Calculated properties

formula; symmetry; case; theory; remark; result
Ga3Hf; Fmmm, No. 69; -; LAK; -; DOS near EF (about ±0.4 eV) 0.251 states/eV per atom
ordered In1.5Al2.5N3P; P3m1, No. 156; point defect Ge_Al (site 2 of 5), 1 in 15; DFT (r2SCAN); -; DOS near EF (about ±0.4 eV) 0.078 states/eV per atom
YBaB12; P4/mmm, No. 123; neutral point defect Y_i, 28-atom cell; DFT (LDA); -; DOS near EF (about ±0.4 eV) 0.156 states/eV per atom
Fe2EuBaO5; P4/mmm, No. 123; neutral point defect v_O (site 2 of 2), 36-atom cell; DFT (PBEsol); not the ground state; "DOS near EF (about ±0.4 eV) 1.115 states/eV per atom; spin polarization P close to the Fermi level 39.59 %; net spin magnetic moment per cell 52.92 μ_B; maximum site-projected spin moment 6.307 μ_B"
Ba2PdZn3Ga4; P-4m2; neutral Pd-on-Zn antisite (4-fold site), 30-atom cell; r2SCAN+SOC; -; DOS near EF (about ±0.4 eV) 0.447 states/eV per atom
Hf2ScBa3O9; P-3m1, No. 164; point defect Nb_Hf, 1 in 4; hybrid DFT (HSE06); -; DOS near EF (about ±0.4 eV) 0.386 states/eV per atom
Ni3Si; Pm-3m; As substituting for Ni, 1 in 24; DFT (r2SCAN); -; DOS near EF (about ±0.4 eV) 0.569 states/eV per atom
Ti5Si3; I4/mcm, No. 140; point defect Ge_Si (10-fold site), 1 in 12; DFT (PBEsol); -; DOS near EF (about ±0.4 eV) 1.018 states/eV per atom
AlGa2Sc2; P4/mbm, No. 127; neutral point defect v_Ga, 30-atom cell; DFT (LDA); -; DOS near EF (about ±0.4 eV) 0.510 states/eV per atom
Rh9La3B2Ge; P-3m1, No. 164; point defect C_B, 16.7% C; hybrid DFT (HSE06); -; DOS near EF (about ±0.4 eV) 0.415 states/eV per atom
Al2HfMg; P4/mmm, No. 123; neutral point defect v_Al, 32-atom cell; mBEEF; -; DOS near EF (about ±0.4 eV) 0.327 states/eV per atom
Ru3Sc4Si; P4/mmm, No. 123; neutral point defect Ru_Si, 32-atom cell; hybrid DFT (HSE06); -; DOS near EF (about ±0.4 eV) 0.424 states/eV per atom